| compound | case | functional | remark | harmonic wavenumber (intensity-weighted mean) [cm-1] |
|---|---|---|---|---|
| alpha-cristobalite SiO2 (101) surface carrying 4.9 × 10¹⁴ single silanols/cm² | band of the Si-O stretch of OH bonded to Si (mixed with the bend of OH bonded to Si; motion of the slab's own bonds; 10 modes per cell) at the reacting site before the step O-H* + MoOCl4 → O-MoOCl3* + HCl, 1.6 nm² per periodic cell | DFT-PBEsol | such values missed their lab check in r2SCAN+rVV10 | 913 |